First-principles data

Task: estimate the r2SCAN-D4//ωB97X-D3(BJ) result for the gas-phase dissociative electron attachment e⁻ + Sn(CH2SiMe3)Cl3 → SnCl3⁻ + CH2SiMe3 (remark: not checked against measurements).
Answer: 0 K thermochemical limit for the reaction -1.27 eV

Q: What does r2SCAN-D4//ωB97X-D3(BJ) give for the gas-phase dissociative ionization e⁻ + Nb(O)Me → NbMe⁺ + O + 2 e⁻ (remark: not checked against measurements)?
A: The 0 K thermochemical limit for the reaction is 14.41 eV.

Task: estimate the CCSD(T)//ωB97X-D3(BJ) result for e + BCl3(PH3) → Cl + BCl2(PH3)+ + 2e (dissociative ionization, gas phase) (remark: not checked against measurements).
Answer: 0 K thermochemical limit for the reaction 10.56 eV

Task: estimate the CCSD(T)//ωB97X-D3(BJ) result for InF(NH2)⁻ formation by electron attachment to gas-phase InF2(NH2) with loss of a neutral fluorine atom (remark: not checked against measurements).
Answer: 0 K thermochemical limit for the reaction 2.24 eV

Q: What does CCSD(T)//ωB97X-D3(BJ) give for e + SbF2Cl → Cl + SbF2+ + 2e (dissociative ionization, gas phase) (remark: not checked against measurements)?
A: The 0 K thermochemical limit for the reaction is 12.21 eV.

Task: estimate the B2GP-PLYP-D3(BJ)//ωB97X-D3(BJ) result for the gas-phase dissociative ionization e⁻ + HfEtCl3 → HfEtCl2⁺ (rearranged) + Cl + 2 e⁻ (remark: not checked against measurements).
Answer: 0 K thermochemical limit for the reaction 12.17 eV

Task: estimate the CCSD(T)//ωB97X-D3(BJ) result for the gas-phase ion-pair formation e⁻ + BH2Me → BHMe⁺ + H⁻ + e⁻ (remark: not checked against measurements).
Answer: 0 K thermochemical limit for the reaction 10.69 eV

Task: estimate the PBE0-D3(BJ)//ωB97X-D3(BJ) result for the gas-phase dissociative electron attachment e⁻ + SiH2(NH2)2 → SiH(NH2)2 + H⁻ (remark: not checked against measurements).
Answer: 0 K thermochemical limit for the reaction 3.16 eV

Q: What does ωB97M-V//ωB97X-D3(BJ) give for the gas-phase dissociative electron attachment e⁻ + AsH2(OMe) → AsH(OMe)⁻ + H (remark: not checked against measurements)?
A: The 0 K thermochemical limit for the reaction is 1.93 eV.

Task: estimate the PBE0-D3(BJ)//ωB97X-D3(BJ) result for the process CF3CF2CH3(g) + e⁻ → CH3CF2CF2(g) + F⁺(g) + 2e⁻ (parent molecule: 1,1,1,2,2-pentafluoropropane).
Answer: 0 K thermochemical limit for the reaction 22.65 eV

Task: estimate the r2SCAN-D4//ωB97X-D3(BJ) result for the gas-phase dissociative ionization e⁻ + NtBu → tBu + N⁺ + 2 e⁻ (parent molecule: tert-butylnitrene) (remark: not checked against measurements).
Answer: 0 K thermochemical limit for the reaction 17.75 eV

Q: What does CCSD(T)//ωB97X-D3(BJ) give for dissociative attachment (e + SiF → Si⁻ + F, gas phase) (remark: not checked against measurements)?
A: The 0 K thermochemical limit for the reaction is 4.64 eV.

Q: What does ωB97M-V//ωB97X-D3(BJ) give for the gas-phase dissociative electron attachment e⁻ + PO2Cl → POCl⁻ + O (remark: not checked against measurements)?
A: The 0 K thermochemical limit for the reaction is 3.50 eV.

Task: estimate the ωB97M-V//ωB97X-D3(BJ) result for the gas-phase dissociative electron attachment e⁻ + Mo(allyl)2 → Mo(allyl)⁻ + allyl (remark: not checked against measurements; a ground state's spin is unsure).
Answer: 0 K thermochemical limit for the reaction 2.59 eV

Task: estimate the ωB97M-V//ωB97X-D3(BJ) result for the process AlBrI(g) + e⁻ → AlI(g) + Br⁺(g) + 2e⁻ (remark: not checked against measurements).
Answer: 0 K thermochemical limit for the reaction 13.92 eV

Q: What does ωB97M-V//ωB97X-D3(BJ) give for the gas-phase ion-pair formation e⁻ + IrCp(CO)(NCMe) → IrCp(CO)⁻ + MeCN⁺ + e⁻ (NCMe: acetonitrile) (remark: not checked against measurements)?
A: The 0 K thermochemical limit for the reaction is 11.91 eV.

Task: estimate the B2GP-PLYP-D3(BJ)//ωB97X-D3(BJ) result for the gas-phase ion-pair formation e⁻ + Rh(NH3) → Rh⁻ + NH3⁺ + e⁻ (remark: not checked against measurements; an atom's spin-orbit lowering may be too small).
Answer: 0 K thermochemical limit for the reaction 9.96 eV

Task: estimate the B2GP-PLYP-D3(BJ)//ωB97X-D3(BJ) result for the dissociation of gas-phase NClBr on electron capture into neutral Cl and a loose fragment complex of overall formula NBr⁻ (remark: not checked against measurements).
Answer: 0 K thermochemical limit for the reaction 0.70 eV

Task: estimate the B2GP-PLYP-D3(BJ)//ωB97X-D3(BJ) result for the gas-phase ion-pair formation e⁻ + SiF(NCO) → Si(NCO)⁺ + F⁻ + e⁻ (remark: not checked against measurements).
Answer: 0 K thermochemical limit for the reaction 9.79 eV

Q: What does B2GP-PLYP-D3(BJ)//ωB97X-D3(BJ) give for e + Nb(O)H3 → O + NbH3+ + 2e (dissociative ionization, gas phase) (remark: not checked against measurements)?
A: The 0 K thermochemical limit for the reaction is 16.20 eV.

Task: estimate the PBE0-D3(BJ)//ωB97X-D3(BJ) result for the gas-phase ion-pair formation e⁻ + C3H8 → C2H5⁺ + CH3⁻ + e⁻ (parent molecule: propane) (remark: not checked against measurements).
Answer: 0 K thermochemical limit for the reaction 11.89 eV

Q: What does PBE0-D3(BJ)//ωB97X-D3(BJ) give for the gas-phase ion-pair formation e⁻ + GeH2(iPr) → GeH2⁻ + iPr⁺ + e⁻ (remark: not checked against measurements)?
A: The 0 K thermochemical limit for the reaction is 8.10 eV.

Q: What does PBE0-D3(BJ)//ωB97X-D3(BJ) give for dissociative electron attachment to gas-phase GaClI2 yielding I⁻ and GaClI (remark: not checked against measurements)?
A: The 0 K thermochemical limit for the reaction is -0.14 eV.

Task: estimate the ωB97M-V//ωB97X-D3(BJ) result for e + AlH(OH) → H + Al(OH)+ + 2e (dissociative ionization, gas phase) (remark: not checked against measurements).
Answer: 0 K thermochemical limit for the reaction 10.37 eV

Q: What does r2SCAN-D4//ωB97X-D3(BJ) give for the gas-phase dissociative electron attachment e⁻ + SiH(NEt2) → Si(NEt2) + H⁻ (remark: not checked against measurements)?
A: The 0 K thermochemical limit for the reaction is 2.39 eV.

Q: What does PBE0-D3(BJ)//ωB97X-D3(BJ) give for the gas-phase dissociative ionization e⁻ + AlMe(PH3) → AlMe + PH3⁺ + 2 e⁻ (remark: not checked against measurements)?
A: The 0 K thermochemical limit for the reaction is 9.89 eV.

Q: What does r2SCAN-D4//ωB97X-D3(BJ) give for the process SO2Br(g) + e⁻ → SO2(g) + Br⁺(g) + 2e⁻ (remark: not checked against measurements)?
A: The 0 K thermochemical limit for the reaction is 12.28 eV.

Task: estimate the PBE0-D3(BJ)//ωB97X-D3(BJ) result for the gas-phase dissociative ionization e⁻ + SiHEt3 → SiEt3⁺ + H + 2 e⁻ (remark: not checked against measurements).
Answer: 0 K thermochemical limit for the reaction 9.79 eV

Q: What does r2SCAN-D4//ωB97X-D3(BJ) give for the gas-phase dissociative ionization e⁻ + HfCl4(thf) → HfCl4⁺ + THF + 2 e⁻ (thf: tetrahydrofuran) (remark: not checked against measurements)?
A: The 0 K thermochemical limit for the reaction is 12.12 eV.

Q: What does r2SCAN-D4//ωB97X-D3(BJ) give for the gas-phase dissociative ionization e⁻ + SiF4(NMe3) → SiF3(NMe3)⁺ + F + 2 e⁻ (remark: not checked against measurements)?
A: The 0 K thermochemical limit for the reaction is 11.63 eV.

Task: estimate the ωB97M-V//ωB97X-D3(BJ) result for the gas-phase ion-pair formation e⁻ + BH2(tBu) → BH(tBu)⁺ (rearranged) + H⁻ + e⁻ (remark: not checked against measurements).
Answer: 0 K thermochemical limit for the reaction 9.41 eV

Task: estimate the B2GP-PLYP-D3(BJ)//ωB97X-D3(BJ) result for the gas-phase ion-pair dissociation e⁻ + TaH2F → TaHF⁺ + H⁻ + e⁻ (remark: not checked against measurements).
Answer: 0 K thermochemical limit for the reaction 10.27 eV